Calculated properties

## AsH3 adsorbed on bare Co(0001), coverage 1.19 per nm², intact
vdW-DF2 results
remark: at best metastable, as a reacted form is lower in r2SCAN+rVV10
shortest bond length between an As atom of the adsorbate and an Co atom of the surface: 2.46 Å